DFT results

Within BEEF-vdW on rev-vdW-DF2 geometries, an ordered monolayer of the carboxylic acid C12H24O3 (R-COOH → RCOO* + H*, R = 11-hydroxyundecyl, H* on a surface anion) on bare AlN(101̄0) surface (Γ = 3.24 molecules nm⁻², 1/cell) (remark: this kind of calculation missed its lab check; such changes were mostly too negative) is found to have a change in work function on coating (the step in the vacuum level, with no band bending) of -1.20 eV.

Within optB88-vdW on rev-vdW-DF2 geometries, an ordered monolayer of the phosphonic acid C18H39O3P (R-PO(OH)2 → RPO3H* + H*, R = octadecyl, H* on a surface anion) on bare tetragonal SrTiO3(001), SrO-ended (Γ = 2.2 molecules nm⁻², 2/cell) (remark: this kind of calculation missed its lab check; such changes were mostly too negative; protons moved, so the layer isn't quite the equation's product; includes a rearrangement of the surface) is found to have a change in work function on coating (the step in the vacuum level, with no band bending) of 1.96 eV.

An ordered monolayer of the phosphonic acid C6H2F5O3P (R-PO(OH)2 → RPO3H* + H*, R = pentafluorophenyl, H* on a surface anion) on (001) face of bare monoclinic WO₃ (Γ = 1.84 molecules nm⁻², 1/cell) was studied in BEEF-vdW on rev-vdW-DF2 geometries (remark: this kind of calculation missed its lab check; such changes were mostly too negative; protons moved, so the layer isn't quite the equation's product), where its change in work function on coating (the step in the vacuum level, with no band bending) equals -0.76 eV.

Within rev-vdW-DF2, an ordered monolayer of the phosphonic acid C7H9O3P (R-PO(OH)2 → RPO3H* + ½ H2, R = benzyl) on clean tungsten (110) surface (Γ = 3.54 molecules nm⁻², 1/cell) (remark: this kind of calculation missed its lab check; such changes were mostly too negative) is found to have a change in work function on coating of -2.55 eV.

Within optB88-vdW on rev-vdW-DF2 geometries, an ordered monolayer of the amine C6H7N (R-NH2 → RNH2*, R = phenyl) on bare Au(111) (3.43 molecules per nm², 1 per cell) (remark: this kind of calculation missed its lab check; such changes were mostly too negative; noisy by about 0.05 eV; without the herringbone reconstruction) is found to have a change in work function on coating of -1.53 eV.

An ordered monolayer of the thiol C12H10S (R-SH → RS* + ½ H2, R = biphenyl-4-yl) on clean nickel (111) surface (Γ = 3.21 molecules nm⁻², 1/cell) was studied in r2SCAN+rVV10 on rev-vdW-DF2 geometries (remark: this kind of calculation missed its lab check; such changes were mostly too negative), where its change in work function on coating equals -1.28 eV.

An ordered monolayer of the alkyne C20H38 (C-H* + R-C≡CH → C-CH=CHR*, R = octadecyl) on diamond(111), with one H on each top C atom (3.65 molecules per nm², 1 per cell) was studied in rev-vdW-DF2 (remark: this kind of calculation missed its lab check; such changes were mostly too negative), where its change in work function on coating (the step in the vacuum level, with no band bending) equals -0.48 eV.

An ordered monolayer of the phosphonic acid C12H27O3P (R-PO(OH)2 → RPO3H* + ½ H2, R = dodecyl) on clean aluminum (111) surface (Γ = 3.63 molecules nm⁻², 1/cell) was studied in optB88-vdW on rev-vdW-DF2 geometries (remark: this kind of calculation missed its lab check; such changes were mostly too negative; noisy by about 0.05 eV; a thicker slab binds a little more weakly), where its change in work function on coating equals -1.66 eV.

Within rev-vdW-DF2, an ordered monolayer of the amine C8H19N (R-NH2 → RNH2*, R = octyl) on clean copper (110) surface (Γ = 5.58 molecules nm⁻², 1/cell) (remark: this kind of calculation missed its lab check; such changes were mostly too negative; a thicker slab binds a little more weakly) is found to have a change in work function on coating of -2.69 eV.

An ordered monolayer of the alkyne C20H38 (R-C≡CH → RCC* + ½ H2, R = octadecyl) on bare Pt(111) (5 molecules per nm², 1 per cell) was studied in rev-vdW-DF2 (remark: this kind of calculation missed its lab check; such changes were mostly too negative), where its change in work function on coating equals -2.03 eV.

An ordered monolayer of the carboxylic acid C7H6O2 (R-COOH → RCOO* + ½ H2, R = phenyl) on clean tantalum (110) surface (Γ = 4.35 molecules nm⁻², 2/cell) was studied in BEEF-vdW on rev-vdW-DF2 geometries (remark: this kind of calculation missed its lab check; such changes were mostly too negative; a carboxylate has bent over, and binds through its carbon too), where its change in work function on coating equals -1.06 eV.

An ordered monolayer of the alcohol C8H18O (R-OH → RO* + ½ H2, R = octyl) on bare TiN(100) (3.2 molecules per nm², 2 per cell) was studied in r2SCAN+rVV10 on rev-vdW-DF2 geometries (remark: this kind of calculation missed its lab check; such changes were mostly too negative), where its change in work function on coating equals 0.48 eV.

An ordered monolayer of the carboxylic acid C13H26O2 (R-COOH → RCOO* + ½ H2, R = dodecyl) on clean titanium (0001) surface (Γ = 4.49 molecules nm⁻², 1/cell) was studied in optB88-vdW on rev-vdW-DF2 geometries (remark: this kind of calculation missed its lab check; r2SCAN+rVV10's magnetism here may be an artefact; such changes were mostly too negative; noisy by about 0.05 eV; a carboxylate has bent over, and binds through its carbon too; without spin, though the layer may be magnetic), where its change in work function on coating equals -1.39 eV.

An ordered monolayer of the alcohol C10H5F17O (R-OH → RO* + H*, R = 1H,1H,2H,2H-perfluorodecyl, H* on a surface anion) on bare α-Al2O3(1-102) (3.08 molecules per nm², 3 per cell) was studied in r2SCAN+rVV10 on rev-vdW-DF2 geometries (remark: this kind of calculation missed its lab check; such changes were mostly too negative), where its change in work function on coating (the step in the vacuum level, with no band bending) equals 0.31 eV.

An ordered monolayer of the sulfonic acid C8H18O3S (R-SO3H → RSO3* + H*, R = octyl, H* on a surface anion) on bare β-Ga₂O₃(010) (Γ = 2.91 molecules nm⁻², 2/cell) was studied in BEEF-vdW on rev-vdW-DF2 geometries (remark: this kind of calculation missed its lab check; such changes were mostly too negative), where its change in work function on coating (the step in the vacuum level, with no band bending) equals -0.43 eV.

Within rev-vdW-DF2, an ordered monolayer of the phosphonic acid C2H7O3P (R-PO(OH)2 → RPO3H* + H*, R = ethyl, H* on a surface anion) on clean rutile TiO₂ (110) surface (Γ = 5.23 molecules nm⁻², 2/cell) (remark: this kind of calculation missed its lab check; sensitive to the slab's thickness; such changes were mostly too negative; not every molecule is bonded to the surface; a proton has passed between the heads, so the equation gives their average form) is found to have a change in work function on coating (the step in the vacuum level, with no band bending) of -0.92 eV.